We ran DFT (PBEsol) on ZnMg4O5 (I4/m) and found that its εs is 12.

When a neutral S_Se center in Pt3SeS5 (P3m1) (supercell of 36 atoms) is calculated with PBE+D3(BJ), the density of electronic states g(E) within roughly 0.4 eV on either side of the Fermi level is 0.141 states/eV per atom.